With RPBE//r2SCAN+rVV10, we obtain for the reaction O-H* + Ru(dmbd)(CO)3 → O-Ru(CO)3(dmbd·H)* (Ru(dmbd)(CO)3 = tricarbonyl(2,3-dimethylbutadiene)ruthenium) on TiN(111), with a full layer of O in the places of the next N, and H on one O in three (0.93 nm² cell) (remark: r2SCAN+rVV10 missed its lab check on barriers; crowded by its periodic images) an activation barrier (from the adsorbed state) of 2.49 eV and a transition-state energy (relative to the separated reactants) of 2.74 eV.
Calculations on the reaction MoO2Cl2 → MoO2Cl* + Cl* at a full inhibitor layer of (dimethylamino)trimethylsilane (bound by SiMe3(NMe2) → SiC5H14N* + ½ H2; 1.9 per nm²) on Cu(110) (clean surface) (1.08 nm² cell, gas at 10 Pa) with transition-state theory on optB88-vdW//r2SCAN+rVV10 (remark: not checked against measurements; from a constrained structure, not a true saddle; the top may be a constrained point on the way into the layer; with estimated vibrations) yield a Arrhenius activation energy of the reaction from the adsorbed state (400 °C) of 1.62 eV, a log10 of the rate constant of the reaction from the adsorbed state in s⁻¹ (400 °C) of 1.5, a log10 of the reverse rate constant in s⁻¹ (400 °C) of 1.1 and a log10 of the forward rate per site in s⁻¹, ignoring the reverse reaction (400 °C) of -1.1.
Calculations on the reaction [C6H5N]H* + LaCp3 → [C6H5N]La(C5H5)2* + CpH (LaCp3 = tris(cyclopentadienyl)lanthanum) at a full inhibitor layer of aniline (bound by aniline + OH* → C6H6N* + H2O; 4.2 per nm²), less one molecule per cell, on amorphous HfO2 with 6.7×10¹⁴ OH/cm² (1.19 nm² cell) with optB88-vdW//r2SCAN+rVV10 (remark: not checked against measurements; one patch of a glass that a learned potential made) yield a transition-state energy (relative to the separated reactants) of 0.50 eV, an activation barrier (from the adsorbed state) of 1.84 eV, a reaction energy (from the separated reactants to the adsorbed products) of 0.28 eV and a reaction energy (from the separated reactants to the separated products) of 0.05 eV.
Calculations on the reaction C8H18O3P* + H2 → OctPO3H2 + H* at a full inhibitor layer of octylphosphonic acid (bound by OctPO3H2 + OH* → PC8H18O3* + H2O; 4.1 per nm²) on amorphous SiO2 with 4.1×10¹⁴ OH/cm² (1.45 nm² cell) with rev-vdW-DF2//r2SCAN+rVV10 (remark: r2SCAN+rVV10 missed its lab check on layers' densities and losses; one patch of a glass that a learned potential made; the reference surface relaxed to a lower form; the slab has a lower form) yield an activation barrier (from the adsorbed state) of 1.47 eV, a transition-state energy (relative to the separated reactants) of 1.42 eV, a reaction energy (from the separated reactants to the adsorbed products) of 0.70 eV, a reaction energy (from the separated reactants to the separated products) of 1.96 eV and a desorption energy of the gaseous product of 1.27 eV.